{"formula": "α-quartz SiO2(10-10) surface with 7.6 vicinal Si-OH groups per nm²", "case": "etch step (*O)3SiF + Cl2(g) → (*O)2SiClF + *OCl (Cl2 breaking the Si-O back bond), 1.31 nm² surface cell", "xc": "RPBE//r²SCAN+rVV10", "remark": "r2SCAN+rVV10 missed its lab check on barriers; a lower path may exist; the reference surface relaxed to a lower form", "energy barrier from the adsorbed reactants to the transition state [eV]": 4.21, "TS energy relative to isolated reactants [eV]": 4.29, "backward activation energy Ea,b [eV]": 0.85, "overall barrier height (largest energy of any state relative to any preceding state) [eV]": 4.29}
{"formula": "Ge(100)(2×1) with two F atoms per dimer (one on each Ge)", "case": "etch step (*Ge)2(*GeF)GeF + HCl(g) → (*Ge)2GeClF + *GeHF (HCl breaking the Ge-Ge dimer bond), 1.28 nm² surface cell", "xc": "RPBE//r²SCAN+rVV10", "remark": "r2SCAN+rVV10 missed its lab check on barriers", "energy barrier from the adsorbed reactants to the transition state [eV]": 1.08, "TS energy relative to isolated reactants [eV]": 1.18, "backward activation energy Ea,b [eV]": 1.37, "overall barrier height (largest energy of any state relative to any preceding state) [eV]": 1.18}
{"formula": "otherwise H-passivated Si(110) surface", "case": "reaction Ge2H6(g) → Ge2H5* + H* (dissociative adsorption) at two top atoms that face each other across a trough (bare Si and bare Si), 1.25 nm² surface cell", "xc": "HSE06-D3(BJ)//r²SCAN+rVV10", "remark": "r2SCAN+rVV10 missed its lab check on barriers; a barrierless path may exist", "activation barrier from the adsorbed state [eV]": 0.08, "ETS relative to separated reactants [eV]": -0.45, "ΔE‡_rev [eV]": 2.41, "energetic span δE, max(Ej − Ei) with state j after state i [eV]": 0.08}
{"formula": "ZrF4(100) in the β phase", "case": "ligand transfer F* + HBr → Br* + HF, which hands Br to a top Zr atom (originally bonded to 6 F), 1.54 nm² surface cell", "xc": "HSE06-D3(BJ)//r²SCAN+rVV10", "remark": "r2SCAN+rVV10 missed its lab check on barriers; a barrierless path may exist", "intrinsic activation energy (relative to the adsorbed reactant) [eV]": 0.61, "transition state energy with respect to the separated reactants [eV]": 0.04, "transition-state energy relative to the adsorbed products [eV]": 0.28}
{"formula": "non-crystalline Si3N4 with surface concentrations [NH2] = 4.3 nm⁻² and [NH] = 4.3 nm⁻²", "case": "etch step (*N)3Si(NH2) + HF(g) → (*N)3SiF + NH3(g) (HF replacing NH2, with a neighbouring group of the surface as the proton's relay), reaction site: Si, initial bonds to N: 1.73, 1.73, 1.79 and 1.79 Å, bond broken: 1.73 Å, cell area: 1.16 nm²", "xc": "HSE06-D3(BJ)//r²SCAN+rVV10", "remark": "r2SCAN+rVV10 missed its lab check on barriers; a higher saddle may lie on the way; its edge-sharing tetrahedra may be unusually reactive; one patch of a glass that a learned potential made; one site of one small amorphous model; the surface is metastable, as it has a lower form", "energy barrier from the adsorbed reactants to the transition state [eV]": 1.31, "TS energy relative to isolated reactants [eV]": 0.37, "backward activation energy Ea,b (adsorbed products as reference) [eV]": 1.66}
{"formula": "bare α-Al2O3(0001)", "case": "reaction SiH2Cl2 → SiH2Cl* + Cl* (dissociative adsorption), 1.37 nm² supercell", "xc": "rev-vdW-DF2//r²SCAN+rVV10", "remark": "r2SCAN+rVV10 missed its lab check on barriers", "Ea (from the adsorbed state) [eV]": 0.16, "TS energy relative to isolated reactants [eV]": -0.71, "barrier ΔE‡ to the back reaction [eV]": 1.09}